Calculated properties

crystal & symmetry & system & functional & remark & result & experiment \\
\hline
Bi$_5$Sb$_7$ & Cm, monoclinic & (010) face, 19.9 Å film & r²SCAN & - & EA 4.19 eV & - \\
alpha-vanadium pentoxide & - & (100) face, 3.5 Å film & HSE06 & - & EA 4.62 eV & V2O5 (Pmmn): electron affinity 6.46 eV \\
CsLaIn2I6 & R3 & Cd substituting for In (site 1 of 2), 25% Cd & r²SCAN & - & net spin magnetic moment per cell 1 μ_B; maximum local spin moment 0.471 μ_B & - \\
sulfur trioxide & P2$_1$/c, monoclinic & vanadium on the sulfur site, 1 in 8 & r2SCAN+D3(BJ) & - & calculated largest energy gap near the Fermi level 2.523 eV; calculated electronic gap between occupied and empty levels 0.880 eV & - \\
FeRhCu$_2$ & I$\bar{4}$m2, tetragonal & $\mathrm{Zn_{Fe}}$ defect, 1 in 8 & r²SCAN & - & density of states within about 0.4 eV of the Fermi energy 0.482 states/eV per atom; near-E$_F$ spin polarization -34.74 %; net spin magnetic moment per cell 27.7 μ_B; maximum local spin moment 3.319 μ_B & - \\
ordered AlAs$_{0.75}$Sb$_{0.25}$ & I$\bar{4}$2m, tetragonal & $\mathrm{Se_{Sb}}$ defect, 1 in 4 & PBEsol & - & energy of substitution -0.37 eV & - \\
Ca2Pd3Zn & R-3m & neutral Zn vacancy, 24-atom cell & rMS-RPBEl & - & density of states within about 0.4 eV of the Fermi energy 0.383 states/eV per atom & - \\
Bi$_4$Se$_3$ & C2/m, monoclinic & - & rev-vdW-DF2 & - & length of lattice vector a 7.438 Å; cell parameter along the b axis 4.306 Å; unit-cell edge length c 13.64 Å; volumetric mass density 8.297 g/cm3; mean distance to the closest neighbouring atom 2.975 Å; average distance d$_{avg}$ from Se to the 3 nearest atoms 2.976 Å & - \\
ordered AuRhGeSe$_{3.5}$S$_{0.5}$ & Cm, monoclinic & - & MACE-MPA-0 (machine-learned potential) & - & isotropic shear modulus μ (Hill approximation) 21.26 GPa; VRH Young's modulus 58.27 GPa; maximum phonon frequency at Γ (simulation cell) 306.6 1/cm; mixing enthalpy with respect to Imma AuRhGeS$_4$ and Imma AuRhGeSe$_4$ -1.333 meV per atom; Poisson's ratio ν$_H$ in the Hill approximation 0.370; speed of sound (longitudinal, polycrystalline) 3.777 km/s & - \\
CaY8 & I4/mmm & (110) surface, 22.6 Å film & BEEF-vdW & - & density of states within about 0.2 eV of the Fermi energy 2.043 states/eV per atom & - \\
GeSi$_{13}$ & Cm, monoclinic & $\mathrm{P_{Si}}$ defect (site 7 of 7), 1 in 65 & PBEsol & - & energy of substitution 0.17 eV & - \\
BaAuSn & P6$_3$/mmc, hexagonal & - & HSE06 & doubtful: it includes the strain energy of another functional's geometry & formation energy per atom -0.70 eV/atom & - \\